Q: What does SevenNet-l3i5 (machine-learned potential) give for Heusler AuAgZn2 ((001) plane strained biaxially by +2.4%)?
A: The energy relative to the unstrained cell is -0.776 meV/atom and the mean in-plane stress, positive in tension is -0.254 GPa.

Q: What does PET-OMat-S+D3(BJ) (machine-learned potential) give for trigonal ordered Cd0.5Zn0.5S (P3m1, no. 156) ((0001) plane strained biaxially by +2.4%, remaining dimensions unchanged)?
A: The energy relative to the unstrained cell is 10.70 meV/atom and the mean in-plane stress, positive in tension is 3.059 GPa.

Task: estimate the GFN1-xTB (tight binding) result for trigonal SnGe3Si8 (P3m1, no. 156) (-1% uniaxial strain parallel to [0001]).
Answer: energy relative to the unstrained cell 0.862 meV/atom and uniaxial stress, positive in tension -1.218 GPa

Q: What does PBE+D3(BJ) give for tetragonal ordered Ge0.9Si0.1 (I-4m2, no. 119) (under +1.5% shear between [100] and [001])?
A: The energy relative to the unstrained cell is 0.984 meV/atom and the shear stress is 0.902 GPa.

Task: estimate the CHGNet 0.3.0 (machine-learned potential) result for hexagonal Nb3AlC2 (P63/mmc, no. 194) ((0001) plane strained biaxially by -1%).
Answer: energy relative to the unstrained cell 1.291 meV/atom and mean in-plane stress, positive in tension -1.623 GPa

Task: estimate the SevenNet-l3i5 (machine-learned potential) result for HfZrTi2Si4 (Pm) (+3% biaxial strain in the (010) plane, other dimensions held).
Answer: energy relative to the unstrained cell 27.64 meV/atom and mean in-plane stress, positive in tension 8.401 GPa

Task: estimate the DFT (PBEsol) result for hexagonal Rb3Sb (P63/mmc) (-2.4% biaxial strain in the (0001) plane).
Answer: energy relative to the unstrained cell 5.590 meV/atom and mean in-plane stress, positive in tension -0.803 GPa

Q: What does GFN1-xTB (tight binding) give for 2H-tungsten diselenide (P63/mmc, no. 194) (uniaxial [1-100] strain of +1.6%, laterally clamped)?
A: The energy relative to the unstrained cell is 2.649 meV/atom and the uniaxial stress, positive in tension is 2.737 GPa.

Task: estimate the PET-OMat-S (machine-learned potential) result for MgZnO2 (P4/mmm) (+3% uniaxial strain along [110]).
Answer: energy relative to the unstrained cell 3.850 meV/atom and uniaxial stress, positive in tension 3.978 GPa

Task: estimate the rigid-ion Morse (force field) result for Sr3ZrTi2O9 (P4/mmm) (+2% biaxial strain in the (110) plane).
Answer: energy relative to the unstrained cell 10.39 meV/atom and mean in-plane stress, positive in tension 6.244 GPa

Q: What does PET-OMat-S (machine-learned potential) give for tetragonal tungsten disilicide ((100) plane strained biaxially by -0.75%)?
A: The energy relative to the unstrained cell is 2.189 meV/atom and the mean in-plane stress, positive in tension is -3.451 GPa.

Q: What does DFT (PBEsol) give for rh-indium sesquioxide ((0001) plane strained biaxially by +1%)?
A: The energy relative to the unstrained cell is 2.344 meV/atom and the mean in-plane stress, positive in tension is 3.070 GPa.

Q: What does r2SCAN+D4 give for zinc-blende InAs (F-43m) (+1% biaxial strain in the (001) plane)?
A: The energy relative to the unstrained cell is 1.288 meV/atom and the mean in-plane stress, positive in tension is 0.748 GPa.

Task: estimate the SevenNet-l3i5 (machine-learned potential) result for ScBi2FeO6 (R3) (+2% biaxial strain in the (0001) plane).
Answer: energy relative to the unstrained cell 8.544 meV/atom and mean in-plane stress, positive in tension 4.985 GPa

Q: What does PET-OMat-S (machine-learned potential) give for monoclinic ordered Zr0.5Ti0.5Ge0.5Si1.5 (C2, no. 5) ((001) plane strained biaxially by -3%, remaining dimensions unchanged)?
A: The energy relative to the unstrained cell is 27.48 meV/atom and the mean in-plane stress, positive in tension is -9.898 GPa.

Task: estimate the rigid-ion Morse (force field) result for orthorhombic ordered Ba0.5Sr0.5ZrO3 (Pmm2, no. 25) ((001) plane strained biaxially by +0.75%) (remark: doubtful).
Answer: energy relative to the unstrained cell 2.154 meV/atom and mean in-plane stress, positive in tension 3.087 GPa

Q: What does PET-MAD-S 1.6 (machine-learned potential) give for hexagonal mercuric sulfide (P63mc, no. 186) ((0001) plane strained biaxially by +1.5%)?
A: The energy relative to the unstrained cell is 3.012 meV/atom and the mean in-plane stress, positive in tension is 1.242 GPa.

Q: What does PET-OMat-S+D3(BJ) (machine-learned potential) give for beta-silicon nitride ((10-10) plane strained biaxially by +1%)?
A: The energy relative to the unstrained cell is 3.039 meV/atom and the mean in-plane stress, positive in tension is 4.579 GPa.

Q: What does MACE-MPA-0 (machine-learned potential) give for orthorhombic CoNi2Si6 (Immm, no. 71) (-3% uniaxial strain parallel to [100])?
A: The energy relative to the unstrained cell is 6.446 meV/atom and the uniaxial stress, positive in tension is -5.016 GPa.

Q: What does Stillinger-Weber (force field) give for orthorhombic ordered Cd0.5Zn0.5S0.5Se0.5 (Pmm2, no. 25) (uniaxial [001] strain of +1.6%, laterally clamped)?
A: The energy relative to the unstrained cell is 1.988 meV/atom and the uniaxial stress, positive in tension is 1.673 GPa.

Q: What does PBE+D3 give for GaInAsSb (Pmm2) (+6.75% shear strain between [100] and [010])?
A: The energy relative to the unstrained cell is 7.249 meV/atom and the shear stress is 1.194 GPa.

Q: What does PET-MAD-S 1.6+D3(BJ) (machine-learned potential) give for rhombohedral Cs4ZrSnI12 (R-3m, no. 166) ((11-20) plane strained biaxially by +1.5%)?
A: The energy relative to the unstrained cell is 1.226 meV/atom and the mean in-plane stress, positive in tension is 0.366 GPa.

Q: What does PET-OMat-S (machine-learned potential) give for 2H-elemental silver ((0001) plane strained biaxially by +0.75%)?
A: The energy relative to the unstrained cell is 0.913 meV/atom and the mean in-plane stress, positive in tension is 1.015 GPa.

Q: What does PET-OMAD-S (machine-learned potential) give for rhombohedral InGaO3 (R3c, no. 161) (under +5.4% shear between [1-100] and [11-20])?
A: The energy relative to the unstrained cell is 8.130 meV/atom and the shear stress is 4.358 GPa.

Task: estimate the PET-MAD-S 1.6 (machine-learned potential) result for tetragonal Cs2SnICl5 (I4mm, no. 107) ((100) plane strained biaxially by +1.5%).
Answer: energy relative to the unstrained cell 0.995 meV/atom and mean in-plane stress, positive in tension 0.306 GPa

Task: estimate the rigid-ion Morse (force field) result for tetragonal lithium calcium germanate (I-42m, no. 121) ((001) plane strained biaxially by -1.5%).
Answer: energy relative to the unstrained cell 3.083 meV/atom and mean in-plane stress, positive in tension -2.914 GPa

Q: What does DFT (PBEsol) give for GeSi3O8 (Cmmm) (-0.5% biaxial strain in the (001) plane)?
A: The energy relative to the unstrained cell is 0.745 meV/atom and the mean in-plane stress, positive in tension is -2.444 GPa.

Q: What does PET-MAD-S 1.6 (machine-learned potential) give for AuIn4 (Ccce) (+2% biaxial strain in the (010) plane, other dimensions held)?
A: The energy relative to the unstrained cell is 6.611 meV/atom and the mean in-plane stress, positive in tension is 2.068 GPa.

Q: What does PET-MAD-S 1.6+D3(BJ) (machine-learned potential) give for zinc-blende silicon carbide (-0.75% uniaxial strain parallel to [110])?
A: The energy relative to the unstrained cell is 0.818 meV/atom and the uniaxial stress, positive in tension is -3.353 GPa.

Q: What does PET-OMAD-S (machine-learned potential) give for orthorhombic Ti3CN2 (Immm, no. 71) ((001) plane strained biaxially by -2.4%)?
A: The energy relative to the unstrained cell is 20.54 meV/atom and the mean in-plane stress, positive in tension is -15.01 GPa.

Task: estimate the PET-OMat-S (machine-learned potential) result for tetragonal RuNiAl4 (I4/mmm, no. 139) ((001) plane strained biaxially by -1.5%, remaining dimensions unchanged).
Answer: energy relative to the unstrained cell 6.566 meV/atom and mean in-plane stress, positive in tension -4.467 GPa

Task: estimate the DFT (PBEsol) result for tetragonal Zr3GeO8 (I-42m, no. 121) ((001) plane strained biaxially by +2.4%, remaining dimensions unchanged) (remark: doubtful).
Answer: energy relative to the unstrained cell 20.44 meV/atom